First-principles data

1. TaHfSi in Fmmm, on the lattice of TaNbSi: r2SCAN+SOC calculated bandgap energy 0.0 eV
2. RbMg4P3 in P4/mmm: DFT-r2SCAN calculated bandgap energy 1.7 eV
3. NaAuS₂ in P4/mbm: BEEF-vdW calculated bandgap energy 0.8 eV
4. Sr₃InO in Pm3̄m, under biaxial strain of +2% in the (001) plane: DFT-HSE06 calculated bandgap energy 0.0 eV
5. Rb₂PdSeS in C2/m: DFT-PBEsol calculated bandgap energy 0.9 eV
6. K₂TlAsBr₆ in R3, at the lattice parameters of K₂TlAsCl₆: DSH calculated bandgap energy 2.1 eV
7. LiTaRuGe in F4̄3m: rMS-RPBEl calculated bandgap energy 0.7 eV
8. RbMg₄Sb₃ in P4/mmm: LC-ωPBE+SOC calculated bandgap energy 5.0 eV